Calculated properties

formula, symmetry, functional, remark, volume per atom [A^3/atom]
AgSn, Cmcm, PET-OMAD-S (machine-learned potential), doubtful: it relaxed to a cell whose proportions differ from the given one's by over 8%, 21.0